compound & system & method & remark & C 1s BE shift from TEGa vapor (reference atom: C bonded to 3 H and C) [eV] & initial-state part of the C 1s shift (relative to C bonded to 3 H and C in gaseous GaEt3) [eV] & screening contribution to the C 1s CLS vs. C bonded to 3 H and C in gas-phase triethylgallium [eV] \\
\hline
α-cristobalite SiO2(101) with 4.9 single silanols per nm² & C atom (in C4H10GaO3; bonded to 3 H and C; one of 2 alike) of the adsorbed product of the step O-GaEt2* + O3 → O-GaEt(OOOEt)* (earlier: GaEt3 binds at O-H and loses Et as C2H6), coverage 0.61 per nm² & r²SCAN ΔSCF on r²SCAN+rVV10 geometries & not checked against measurements; the product may have lower forms & -0.27 & 0.22 & -0.49 \\